With ωB97X-D3(BJ), we obtain for the gas-phase silylation reaction MoF<sub>5</sub> + SiH<sub>4</sub> → Mo(SiH<sub>3</sub>)F<sub>4</sub> + HF a ΔS‡(298 K, 1 bar) relative to separated reactants on the doublet surface of -149.1 J/(mol K) and a ΔE<sub>ZPE</sub> (doublet TS minus separated reactants) of 0.7 kJ mol⁻¹.
With ωB97X-D3(BJ), we obtain for the vapor-phase conversion of BBr<sub>3</sub> and Zn(C<sub>2</sub>H<sub>5</sub>)<sub>2</sub> into BBr<sub>2</sub>CH<sub>2</sub>CH<sub>3</sub> and Zn(C<sub>2</sub>H<sub>5</sub>)Br by exchange of ligands a ΔS‡ (298 K, 1 bar, singlet path, vs. separated reactants) of -181.1 J/(mol K) and a ΔE<sub>ZPE</sub> (singlet TS minus separated reactants) of 2.1 kJ mol⁻¹.
With ωB97X-D3(BJ), we obtain for the gas-phase reaction MoOF4 + SiH(NH2)3 → MoH(OSi(NH2)3)F4 (second reactant: a molecular model of a hydride on nitride; surface modeled: silicon nitride) (remark: another of the model's groups binds in the highest saddle, which may lie too low) a ΔS‡ (298 K, 1 bar, singlet path, vs. separated reactants) of -199.4 J/(mol K) and a ΔE<sub>ZPE</sub> (singlet TS minus separated reactants) of 12.6 kJ mol⁻¹.
Calculations on the gas-phase reaction Ru(tmm)(CO)2 + SiH3NHSiH3 → RuH(N(SiH3)2)(tmm)(CO)2 (second reactant: a molecular model of an imide bridge; surface modeled: silicon nitride; tmm: trimethylenemethane) with ωB97X-D3(BJ) yield a standard entropy of activation at 298 K (p° = 1 bar) on the triplet surface with respect to infinitely separated reactants of -171.7 J/(mol K) and a change in zero-point energy on going from the free reactants to the triplet transition state of -17.9 kJ mol⁻¹.
Calculations on the gas-phase oxygen transfer MoCp2 + N2O → MoOCp2 + N2 with ωB97X-D3(BJ) yield a standard entropy of activation at 298 K (p° = 1 bar) on the triplet surface with respect to infinitely separated reactants of -152.5 J/(mol K) and a change in zero-point energy on going from the free reactants to the triplet transition state of -1.2 kJ mol⁻¹.
With ωB97X-D3(BJ), we obtain for the gas-phase abstraction Rh(acac)(cod) + OH → Rh(cyclo[CH2CH2CHCHCH2CHCHCH])(acac) + H2O (acac: acetylacetonate, cod: 1,5-cyclooctadiene) a ΔS‡(298 K, 1 bar) relative to separated reactants on the doublet surface of -147.9 J/(mol K) and a ΔE<sub>ZPE</sub> (doublet TS minus separated reactants) of -2.0 kJ mol⁻¹.
With ωB97X-D3(BJ), we obtain for the gas-phase protolysis MoOCl4 + HN(CH3)2 → MoO(N(CH3)2)Cl3 + HCl a ΔS‡ (298 K, 1 bar, singlet path, vs. separated reactants) of -171.9 J/(mol K) and a ΔE<sub>ZPE</sub> (singlet TS minus separated reactants) of -9.1 kJ mol⁻¹.
With ωB97X-D3(BJ) (ωB97X-V for some structures), we obtain for the gas-phase insertion WF6 + SiF2 → W(SiF3)F5 a ΔS‡ (298 K, 1 bar, singlet path, vs. separated reactants) of -144.1 J/(mol K) and a ΔE<sub>ZPE</sub> (singlet TS minus separated reactants) of 3.1 kJ mol⁻¹.